Q: What does r2SCAN+rVV10 give for CsTlCuCl6 [C2]?
A: The m*_DOS (electrons) is 6.7 m_e, the effective conduction band density of states (300 K) is 4.3e+20 per cm³, the splitting between the lowest CB and the next like-spin CB is 1.01 eV, the energy offset to the CBM of the other spin channel is 0.94 eV, the effective mass of a hole (m*_h) is 4.9 m_e and the hole DOS effective mass is 4.0 m_e.

Task: estimate the r2SCAN+rVV10 result for Rb3YNp2Se6 [C2/m].
Answer: volume magnetization μ_0M 0.25 T